## a-InGaZnO4 at a low density of 5.53 g/cm³, Zn atom (neighbours O at 1.91, 1.97, 1.97 and 2.07 Å; nearest metal In at 2.93 Å; 2.52 Å from the defect) at interstitial H (charge +1; as a hydroxyl; nearest metals Zn at 2.5 Å, Ga at 2.7 Å, In at 2.8 Å, Zn at 2.9 Å and Zn at 3.0 Å)
HSE06 on r2SCAN geometries results
remark: such values missed their lab check; a learned potential made the glass
⁶⁷Zn quadrupolar coupling constant C_Q: 22.7 MHz
EFG asymmetry parameter η: 0.45